Task: estimate the HISS result for orthorhombic calcium ruthenium copper silicide CaRuCuSi2 (F222) (I-4m2 order).
Answer: calculated band-gap energy 0.0 eV

Task: estimate the vdW-DF-cx result for monoclinic Ag2VPO6 (C2/m).
Answer: calculated band-gap energy 1.9 eV

Q: What does PBE0 give for SnPt3S8 (C2/m) (-1.2% biaxial strain in the (100) plane)?
A: The calculated band-gap energy is 2.3 eV.

Q: What does r2SCAN+D3(BJ) give for triclinic C16H16N2S4 (P-1) (at 4 GPa)?
A: The calculated band-gap energy is 1.6 eV.